1. hexagonal Cr₂N, Ti-on-Cr substitution, 1 in 18: HSE06 (remark: doubtful: it includes the strain energy of another functional's geometry) energy of substitution -3.07 eV
2. La₅Ru₃Ga₂ (space group I2₁3, #199), Sn-on-Ga substitution, 1 in 8: vdW-DF2 (remark: doubtful: it includes the strain energy of another functional's geometry) energy of substitution -0.02 eV
3. C11b Ti₂Pd, Re-on-Pd substitution, 1 in 9: PBEsol energy of substitution 0.53 eV
4. ScMn₆Sn₆ (space group P6/mmm, #191), Sb-on-Sn substitution (site 3 of 3), 1 in 18: BEEF-vdW (remark: doubtful: it includes the strain energy of another functional's geometry) energy of substitution -0.27 eV
5. Hf₂PdNiSi₄ (space group Pm, #6), Ge-on-Si substitution (site 4 of 4), 1 in 16: PET-MAD-S 1.6 (machine-learned potential) energy of substitution 0.20 eV
6. RhCo₂Ni₃Al₆ (space group Amm2, #38), Ga-on-Co substitution (site 2 of 2), 1 in 4: r2SCAN energy of substitution 1.40 eV
7. IrSn (space group P-3m1, #164), Zn-on-Sn substitution, 1 in 18: MS-PBEl (remark: doubtful: it includes the strain energy of another functional's geometry) energy of substitution 1.49 eV
8. CuSiO₃ (space group Pmma, #51), P-on-O substitution (2-fold site), 1 in 18: HSE06+D3(BJ) (remark: not the ground state; doubtful: it includes the strain energy of another functional's geometry) energy of substitution 5.89 eV
9. BaMnFeAs₂ (space group I-4m2, #119), Cd-on-Mn substitution, 1 in 5: PBEsol (remark: doubtful) energy of substitution 1.60 eV
10. AgAlO₂ (space group P6₃/mmc, #194), Pb-on-Ag substitution, 1 in 8: r2SCAN+rVV10 energy of substitution 0.50 eV
11. Zr2PdAl3 (space group R-3m), V substituting for Zr, 1 in 8: MS-PBEl (remark: doubtful: it includes the strain energy of another functional's geometry) energy of substitution 0.77 eV
12. CdHg3Te4 (space group Amm2), In substituting for Hg (site 1 of 2), 1 in 12: PBEsol energy of substitution 0.15 eV
13. Ba5Sr4Ca4 (space group P-1), Y substituting for Sr, 1 in 8: r2SCAN energy of substitution 0.76 eV
14. Cd₂GeAs₄ (space group Pnma, #62), Hf-on-Cd substitution, 1 in 8: r2SCAN (remark: doubtful) energy of substitution 0.23 eV
15. NbPtSi (space group Pnma, #62), Ta-on-Nb substitution, 1 in 8: r2SCAN energy of substitution 0.32 eV
16. Al₃B₃As₄Sb₂ (space group P3m1, #156), Si-on-As substitution (site 2 of 4), 1 in 12: mBEEF (remark: doubtful: it includes the strain energy of another functional's geometry) energy of substitution 0.37 eV